DFT results

With r²SCAN, we obtain for ZrN in #225 (in tension along [100], other stresses relaxed) (remark: past the first instability in r2SCAN) an ε_trans (⊥ load, ⊥ [010]) at ε_axial = +10% of -1.4 %, an ε_trans (⊥ load, ⊥ [010]) at ε_axial = +12.5% of -1.8 % and an ε_trans (⊥ load, ⊥ [010]) at ε_axial = +15% of -2.1 %. Calculations on ordered Sb-for-Si substitution (1 per 16 Si sites) in Si in #227 (neutral Si15Sb cell of symmetry F-43m, in tension along [111], other stresses relaxed) with r²SCAN yield a lateral strain ε_lat parallel to [1-10] at 15% axial extension of -2.0 %, a lateral strain ε_lat parallel to [1-10] at 16.2% axial extension of -2.0 %, a lateral strain ε_lat parallel to [1-10] at 17.5% axial extension of -2.0 % and a lateral strain ε_lat parallel to [1-10] at 20% axial extension of -2.0 %. Calculations on AlN in #186 (wurtzite structure, under a constant hydrostatic pressure of 8 GPa, in tension along [0001], other stresses relaxed, stress and strain counted from the hydrostatic state) with r²SCAN yield a lateral strain ε_lat parallel to [2-1-10] at 1% axial extension of -0.2 %, a lateral strain ε_lat parallel to [2-1-10] at 2.5% axial extension of -0.5 %, a lateral strain ε_lat parallel to [2-1-10] at 5% axial extension of -0.9 %, a lateral strain ε_lat parallel to [2-1-10] at 7.5% axial extension of -1.2 %, a lateral strain ε_lat parallel to [2-1-10] at 10% axial extension of -1.5 % and a lateral strain ε_lat parallel to [2-1-10] at 12.5% axial extension of -1.6 %. Calculations on SiC in #186 (4H polytype, in compression along [10-10], other stresses relaxed) with r²SCAN yield a lateral strain ε_lat normal to the plane containing the load axis and [-12-10] at 19% longitudinal compressive strain of -1.1 % and a lateral strain ε_lat normal to the plane containing the load axis and [-12-10] at 20% longitudinal compressive strain of -1.5 %. With r²SCAN, we obtain for ordered Al-for-Ga substitution (1 per 4 Ga sites) in GaAs in #216 (neutral Ga3AlAs4 cell of symmetry P-43m, in tension along [111], other stresses relaxed) an ε_trans (⊥ load, ⊥ [1-10]) at ε_axial = +1% of -0.2 %, an ε_trans (⊥ load, ⊥ [1-10]) at ε_axial = +2.5% of -0.4 %, an ε_trans (⊥ load, ⊥ [1-10]) at ε_axial = +5% of -0.8 %, an ε_trans (⊥ load, ⊥ [1-10]) at ε_axial = +7.5% of -1.0 %, an ε_trans (⊥ load, ⊥ [1-10]) at ε_axial = +10% of -1.2 % and an ε_trans (⊥ load, ⊥ [1-10]) at ε_axial = +12.5% of -1.4 %. With r²SCAN, we obtain for Ir in Fm-3m (under a constant hydrostatic tension of 2 GPa, in tension along [111], other stresses relaxed, stress and strain counted from the hydrostatic state) (remark: past the first instability in r2SCAN) an ε_trans (⊥ load, ⊥ [1-10]) at ε_axial = +7.5% of -1.2 %, an ε_trans (⊥ load, ⊥ [1-10]) at ε_axial = +10% of -1.5 %, an ε_trans (⊥ load, ⊥ [1-10]) at ε_axial = +12.5% of -1.8 %, an ε_trans (⊥ load, ⊥ [1-10]) at ε_axial = +15% of -2.2 %, an ε_trans (⊥ load, ⊥ [1-10]) at ε_axial = +17.5% of -2.5 % and an ε_trans (⊥ load, ⊥ [1-10]) at ε_axial = +20% of -2.8 %. Calculations on Cu in Fm-3m (in compression along [110], other stresses relaxed) with r²SCAN yield a transverse strain along [001] at 0.8% compressive strain of 0.6 %, a transverse strain along [001] at 2% compressive strain of 1.6 %, a transverse strain along [001] at 4% compressive strain of 3.0 % and a transverse strain along [001] at 6% compressive strain of 4.5 %. Calculations on TaN in #225 (in tension along [100], other stresses relaxed) with r²SCAN (remark: in r2SCAN the structure is unstable, or nearly so, even before it's strained) yield a lateral strain ε_lat parallel to [010] at 1% axial extension of -0.2 %, a lateral strain ε_lat parallel to [010] at 2.5% axial extension of -0.4 %, a lateral strain ε_lat parallel to [010] at 5% axial extension of -0.9 %, a lateral strain ε_lat parallel to [010] at 7.5% axial extension of -1.4 %, a lateral strain ε_lat parallel to [010] at 10% axial extension of -1.8 % and a lateral strain ε_lat parallel to [010] at 11.6% axial extension of -2.1 %.